First-principles data

IrSi [Pnma, No. 62], dissolved Al, rich limits set by the pure elements or spontaneous vacancies, ignoring other compounds | PBEsol on r²SCAN geometries (remark: not checked against measurements) | equilibrium activation energy of diffusion as an interstitial, from its most stable site (Ir-rich): 2.98 eV | equilibrium activation energy of diffusion as an interstitial, from its most stable site (Si-rich): 2.77 eV